ZrTaSi2As2 (P4mm, tetragonal); r2SCAN meta-GGA; reflectance trough wavelength: 660 nm; R at the reflectance dip: 42 %
Fe5(PO4)2(P2O7)2 (P21, monoclinic); r2SCAN+U shifted to the HSE06 gap; n_b(589 nm): 1.82; 589 nm refractive index for polarization 6° off the c-axis: 1.83; refractive index at 589 nm nearly normal to the bc plane: 1.85
YCr6P4 (P-6m2, hexagonal); r2SCAN meta-GGA; intraband plasma frequency: 1.46 eV; square root of the mean-square Fermi velocity: 1.97 ×10⁵ m/s; product of electrical resistivity ρ and carrier mean free path λ: 52.2 ×10⁻¹⁶ Ω m²; ħω_p,min: 1.29 eV; plasma frequency along the direction where it is highest: 1.74 eV; product of resistivity and electron mean free path along the most favourable axis: 43.0 ×10⁻¹⁶ Ω m²
Sr2RhPt3Bi4 (P-4m2, tetragonal); r2SCAN+rVV10; R at λ = 450 nm: 38 %; R at λ = 550 nm: 46 %; R at λ = 633 nm: 49 %; R at λ = 650 nm: 50 %
Ca2MgAg5 (I4/mmm, tetragonal); r2SCAN meta-GGA; CIELAB lightness L*: 83; CIE 1976 a* coordinate: 3; b* coordinate in CIELAB colour space: -5; C*: 6
Hg2VO3(PO4) (Cm, monoclinic); r2SCAN meta-GGA; occupation n_2p per O atom: 5.0; oxygen 2p band centre (filled states only, valence band top at zero): -3.14 eV
ScHf6Zr (Amm2, orthorhombic); r2SCAN meta-GGA; 3d-projected local density of states at the Fermi level per eV per scandium atom: 0.39; 5d-projected local density of states at the Fermi level per eV per hafnium atom: 0.54; 4d-projected local density of states at the Fermi level per eV per zirconium atom: 0.61
Sr2Rh4InSn3 (P-4m2, tetragonal); r2SCAN meta-GGA; CIELAB lightness L*: 79; CIE 1976 a* coordinate: 1; b* coordinate in CIELAB colour space: 4; C*: 4
KDy(SO4)2·H2O (P21/c, monoclinic); r2SCAN meta-GGA; occupation n_3p per K atom: 6.0; potassium 3p band centre (filled states only, valence band top at zero): -10.83 eV; occupation n_5d per Dy atom: 1.2; dysprosium 5d band centre (filled states only, valence band top at zero): -4.09 eV; occupation n_1s per H atom: 0.3; hydrogen 1s band centre (filled states only, valence band top at zero): -6.84 eV
RbNiVO4 (R-3, rhombohedral); HSE06 hybrid DFT; theoretical band gap: 4.2 eV
SmBr2F (R3m); r2SCAN+rVV10; hole eff. mass (ab plane): 3.0 m_0; hole effective mass along the c axis: 0.51 m_0
Sc5Ni2PtIn2 (P4/mbm, tetragonal); r2SCAN meta-GGA; interband imaginary permittivity ε″ at 3 eV: 13; interband imaginary permittivity ε″ at 5 eV: 9.3
V9Ir (C2/m, monoclinic); r2SCAN meta-GGA; bandwidth of hyperbolic dispersion: 0.00 eV; average interband contribution to Im(ε) in the 800–2500 nm range: 41
Tl2CdSiS4 (I-42m, tetragonal); r2SCAN+rVV10 shifted to the HSE06 gap; theoretical absorption onset relative to the band gap: 0.87 eV; E_onset (direct absorption, α = 10/μm): 2.79 eV; direct contribution to the absorption coefficient at 589 nm: 0.049 per μm; ideal solar cell efficiency for a 0.5 μm thick absorber with direct absorption only: 8.8 %
La2Ru3RhGe4 (P-4m2); r2SCAN meta-GGA; 5d-projected local density of states at the Fermi level per eV per lanthanum atom: 0.57; 4f-projected local density of states at the Fermi level per eV per lanthanum atom: 0.067; 4d-projected local density of states at the Fermi level per eV per ruthenium atom: 0.45; 4d-projected local density of states at the Fermi level per eV per rhodium atom: 0.25; 4s-projected local density of states at the Fermi level per eV per germanium atom: 0.028; 4p-projected local density of states at the Fermi level per eV per germanium atom: 0.19
Rb2SnF8 (C2/m, monoclinic); r2SCAN meta-GGA; nearest-neighbour spacing d(F–F): 1.41 angstrom; distance between the nearest tin and fluorine atoms: 1.97 angstrom; distance between the nearest rubidium and fluorine atoms: 2.81 angstrom
CaZrPt2Ga2 (P-3m1, trigonal); r2SCAN meta-GGA; 3d-projected local density of states at the Fermi level per eV per calcium atom: 0.24; 4d-projected local density of states at the Fermi level per eV per zirconium atom: 0.92; 5d-projected local density of states at the Fermi level per eV per platinum atom: 0.31; 4s-projected local density of states at the Fermi level per eV per gallium atom: 0.017; 4p-projected local density of states at the Fermi level per eV per gallium atom: 0.58
In3Ga2F9 (R-3c, rhombohedral); r2SCAN meta-GGA; occupation n_5s per In atom: 1.8; indium 5s band centre (filled states only, valence band top at zero): -0.98 eV; occupation n_5p per In atom: 0.4; indium 5p band centre (filled states only, valence band top at zero): -3.47 eV; occupation n_4s per Ga atom: 0.4; gallium 4s band centre (filled states only, valence band top at zero): -7.31 eV
Cr2RhPt (I-4m2, tetragonal); r2SCAN meta-GGA; average Bader volume per Cr atom: 10.3 Å³; average Bader volume per Rh atom: 16.5 Å³; average Bader volume per Pt atom: 19.1 Å³
FeCo4Zn (Cmmm, orthorhombic); r2SCAN meta-GGA; μ_Fe: 2.98 Bohr magnetons; μ_Zn: -0.07 Bohr magnetons
C14H6CuN7 (C2221, orthorhombic); r2SCAN + spin-orbit coupling; SOC-induced valence-band spin splitting: 11 meV; spin-splitting energy ΔE (CB): 0.00 meV
Ca3YSe4 (Cmmm, orthorhombic); r2SCAN+rVV10; E_form: -2.3 eV/atom
KNaNbOF5 (Pna21, orthorhombic); r2SCAN meta-GGA; rigidity modulus: 15.5 GPa; Young modulus: 39.7 GPa; Poisson's ratio: 0.28; crystallographic density D_x: 3.11 g/cm³; bulk modulus −V(∂P/∂V): 29.7 GPa; Ranganathan–Ostoja-Starzewski anisotropy index: 0.81
Pd7Cu3 (C2/m); r2SCAN meta-GGA; unscreened Drude plasma energy: 5.11 eV; minimum unscreened ħω_p over polarizations: 4.53 eV; plasmonic figure of merit −ε′/ε″ at 633 nm: 0.73; total solar absorptance of an opaque surface: 28 %; luminous transmittance T_lum for a 10 nm thin film: 25 %; bandwidth of hyperbolic dispersion: 0.00 eV
Ni2Rh9Cu (P4/mmm); r2SCAN meta-GGA; μ_Ni: 1.07 Bohr magnetons; μ_Cu: 0.16 Bohr magnetons
MgHgPtO4 (Imma, orthorhombic); r2SCAN meta-GGA; cell volume per atom: 12 Å3/atom
BaAg2Br4 (I-42d, tetragonal); r2SCAN+rVV10 shifted to the HSE06 gap; n_⊥c (λ = 589 nm): 1.98; refractive index along the c axis at 589 nm: 2.02
Sn4SbSeS2 (P2/m, monoclinic); r2SCAN+rVV10; CIELAB lightness L*: 84; CIE 1976 a* coordinate: 1; b* coordinate in CIELAB colour space: 2; C*: 2
SrPd2Ge (R-3m, rhombohedral); r2SCAN meta-GGA; 4d-projected local density of states at the Fermi level per eV per strontium atom: 0.33; 4d-projected local density of states at the Fermi level per eV per palladium atom: 0.28; 4s-projected local density of states at the Fermi level per eV per germanium atom: 0.040; 4p-projected local density of states at the Fermi level per eV per germanium atom: 0.71
Ba3EuRu2O9 (P63/mmc); r2SCAN meta-GGA; intraband plasma frequency: 0.25 eV; square root of the mean-square Fermi velocity: 0.25 ×10⁵ m/s; product of electrical resistivity ρ and carrier mean free path λ: 210 ×10⁻¹⁶ Ω m²; ħω_p,min: 0.06 eV; plasma frequency along the direction where it is highest: 0.30 eV; product of resistivity and electron mean free path along the most favourable axis: 144 ×10⁻¹⁶ Ω m²
TlTeS3 (C2/m, monoclinic); r2SCAN+rVV10; nearest-neighbour spacing d(S–S): 2.05 angstrom; distance between the nearest tellurium and sulfur atoms: 2.37 angstrom; distance between the nearest thallium and sulfur atoms: 3.15 angstrom
Ba2VN3 (Cmce, orthorhombic); r2SCAN meta-GGA; average Bader volume per Ba atom: 25.1 Å³; average Bader volume per V atom: 8.0 Å³; average Bader volume per N atom: 17.5 Å³